Simulation summary

Q: What does HSE06 give for Be3MgSeTe3 in R3m, rhombohedral (-2.4% uniaxial strain along [0001])?
A: The volume is 23.2 Å³/atom.

Q: What does PBEsol give for chalcopyrite CuGaSe2?
A: The formation energy from the elements is -0.46 eV atom⁻¹.
In the lab, it shows a formation enthalpy of -316.6 kJ/mol, or -0.8203 eV/atom.